Calculations on CaMg2Hf9N3 [P-3m1] with HSE yield a D(E) averaged from about 0.4 eV below to about 0.4 eV above E_F of 0.463 states/eV per atom.
Calculations on Pb3ZrTiRuO9 [Amm2] (-1.2% biaxial strain in the (100) plane) with HSE yield a D(E) averaged from about 0.4 eV below to about 0.4 eV above E_F of 0.064 states/eV per atom, a spin polarization around the Fermi energy of -99.99 %, a largest atomic spin magnetic moment of 1.241 Bohr magnetons, an E(ε) − E(0) of 3.015 meV/atom and an avg. in-plane stress (+ = tension) of -3.256 GPa.
With HSE06+D3(BJ), we obtain for C10H8Cl2AgI2N2 [P-1] (-1.2% (001) biaxial strain) a D(E) averaged from about 0.4 eV below to about 0.4 eV above E_F of 0.100 states/eV per atom, an E(ε) − E(0) of 0.290 meV/atom and an avg. in-plane stress (+ = tension) of -0.301 GPa.
With MS1, we obtain for Pt2NiGe [Fmmm] (remark: doubtful: the average over energy may be far from the value at the Fermi level itself, and can even change the other way) a D(E) averaged from about 0.4 eV below to about 0.4 eV above E_F of 0.531 states/eV per atom.
With r²SCAN+SOC, we obtain for Au6In5Bi [R32] (under uniaxial strain of +1.5% in the [1-100] direction) a D(E) averaged from about 0.4 eV below to about 0.4 eV above E_F of 0.357 states/eV per atom.
With GGA-PBEsol, we obtain for In3Bi3Se7S [R3m] (+1.5% (11-20) biaxial strain) a D(E) averaged from about 0.4 eV below to about 0.4 eV above E_F of 0.251 states/eV per atom, an E(ε) − E(0) of 1.833 meV/atom and an avg. in-plane stress (+ = tension) of 0.703 GPa.
Calculations on TaNiGe [Pnma] with DFT-LDA yield a D(E) averaged from about 0.4 eV below to about 0.4 eV above E_F of 0.531 states/eV per atom.
With GGA-PBEsol, we obtain for Co5Ni7 [C2/m] (remark: doubtful) a D(E) averaged from about 0.4 eV below to about 0.4 eV above E_F of 1.139 states/eV per atom.
With r²SCAN, we obtain for TaNb3N4 [Pmm2] a D(E) averaged from about 0.4 eV below to about 0.4 eV above E_F of 0.186 states/eV per atom.
Calculations on RuAlO4 [P2_1/c] with GGA-PBEsol yield a D(E) averaged from about 0.4 eV below to about 0.4 eV above E_F of 0.561 states/eV per atom, a spin polarization around the Fermi energy of -17.68 % and a largest atomic spin magnetic moment of 0.472 Bohr magnetons.
Calculations on Ruddlesden–Popper Sr4Cr3O10 (+0.8% (001) biaxial strain) with r²SCAN (remark: not the ground state) yield a D(E) averaged from about 0.4 eV below to about 0.4 eV above E_F of 0.435 states/eV per atom, a spin polarization around the Fermi energy of 99.91 %, a largest atomic spin magnetic moment of 2.094 Bohr magnetons, an E(ε) − E(0) of -1.387 meV/atom and an avg. in-plane stress (+ = tension) of 1.249 GPa.
Calculations on ZrMnNi4Te6 [Pm] with r²SCAN+rVV10 (remark: doubtful) yield a D(E) averaged from about 0.4 eV below to about 0.4 eV above E_F of 0.692 states/eV per atom, a spin polarization around the Fermi energy of 27.83 % and a largest atomic spin magnetic moment of 3.876 Bohr magnetons.
With GGA-PBEsol, we obtain for Au6In5 [C2/m] (under uniaxial strain of -4.5% in the [100] direction) a D(E) averaged from about 0.4 eV below to about 0.4 eV above E_F of 0.329 states/eV per atom, an E(ε) − E(0) of 9.771 meV/atom and a σ (uniaxial, tension positive) of -3.520 GPa.
Calculations on In5AlN4As2 [P3m1] (constrained to the In5AlN4P2 lattice) with HSE yield a D(E) averaged from about 0.4 eV below to about 0.4 eV above E_F of 0.081 states/eV per atom.
Calculations on Mn6Fe3Co2Ni [Cm] (Cm-type order, 67% pairs of dissimilar atoms) with HSE yield a D(E) averaged from about 0.4 eV below to about 0.4 eV above E_F of 0.802 states/eV per atom.
With HISS, we obtain for AuNiF6 [P3] a D(E) averaged from about 0.4 eV below to about 0.4 eV above E_F of 0.131 states/eV per atom, a spin polarization around the Fermi energy of 98.11 % and a largest atomic spin magnetic moment of 1.671 Bohr magnetons.
With GGA-PBEsol, we obtain for Fe2GaC [P-6m2] (-2% (10-10) biaxial strain) a D(E) averaged from about 0.4 eV below to about 0.4 eV above E_F of 0.664 states/eV per atom, a largest atomic spin magnetic moment of 1.175 Bohr magnetons, an E(ε) − E(0) of 7.604 meV/atom and an avg. in-plane stress (+ = tension) of -6.422 GPa.
With HSEsol, we obtain for Ag2CuNTe4 [I-4] a D(E) averaged from about 0.4 eV below to about 0.4 eV above E_F of 0.233 states/eV per atom.
Calculations on Cu2CdSnS3Se [Cc] with v2-sregTM yield a D(E) averaged from about 0.4 eV below to about 0.4 eV above E_F of 0.321 states/eV per atom.
Calculations on ZrSn3Te8 [Cm] with rev-vdW-DF2 yield a D(E) averaged from about 0.4 eV below to about 0.4 eV above E_F of 0.593 states/eV per atom.
With BEEF-vdW, we obtain for TiAlO3 [Pnma] (+4.5% (001) biaxial strain) a D(E) averaged from about 0.4 eV below to about 0.4 eV above E_F of 0.348 states/eV per atom, a spin polarization around the Fermi energy of 99.36 %, a largest atomic spin magnetic moment of 0.928 Bohr magnetons, an E(ε) − E(0) of 39.11 meV/atom and an avg. in-plane stress (+ = tension) of 13.46 GPa.
With GGA-PBEsol, we obtain for SrCa2Cr3Ni3P6 [F222] a D(E) averaged from about 0.4 eV below to about 0.4 eV above E_F of 0.629 states/eV per atom.
Calculations on Rh4Ni3PtGe4 [P-43m] with AM05 yield a D(E) averaged from about 0.4 eV below to about 0.4 eV above E_F of 0.479 states/eV per atom.
With r²SCAN, we obtain for AlGaIn6N6Sb2 [Cm] a D(E) averaged from about 0.4 eV below to about 0.4 eV above E_F of 0.184 states/eV per atom.
Calculations on Ti3Ag3Au [Cmmm] ((010) biaxial strain, ε_∥ = -2.4%, ε_⊥ = 0) with r²SCAN yield a D(E) averaged from about 0.4 eV below to about 0.4 eV above E_F of 0.483 states/eV per atom, a spin polarization around the Fermi energy of 8.13 %, a largest atomic spin magnetic moment of 0.750 Bohr magnetons and an avg. in-plane stress (+ = tension) of -7.705 GPa.
Calculations on TiTaO4 [I4_1/a] (P = 20 GPa) with r²SCAN yield a D(E) averaged from about 0.4 eV below to about 0.4 eV above E_F of 0.415 states/eV per atom, a spin polarization around the Fermi energy of 72.85 % and a largest atomic spin magnetic moment of 0.791 Bohr magnetons.
Calculations on Hf5Ga6 [Cmmm] (on the lattice of Ti5Ga6) with GGA-PBEsol yield a D(E) averaged from about 0.4 eV below to about 0.4 eV above E_F of 0.426 states/eV per atom.
With vdW-DF3-opt1, we obtain for HfZr4Se5Te5 [P3m1] a D(E) averaged from about 0.4 eV below to about 0.4 eV above E_F of 0.281 states/eV per atom.
Calculations on Ir2Rh4Al3Cd3 [Pmmm] with HSE03+SOC yield a D(E) averaged from about 0.4 eV below to about 0.4 eV above E_F of 0.274 states/eV per atom.
With TM, we obtain for SrNiIn [Pnma] (constrained to the SrPtIn lattice) a D(E) averaged from about 0.4 eV below to about 0.4 eV above E_F of 0.704 states/eV per atom.
With TM, we obtain for MgSb2 [Cmce] (remark: doubtful) a D(E) averaged from about 0.4 eV below to about 0.4 eV above E_F of 0.136 states/eV per atom.
With r²SCAN+rVV10, we obtain for NbWHf2Te8 [Pmm2] a D(E) averaged from about 0.4 eV below to about 0.4 eV above E_F of 0.429 states/eV per atom.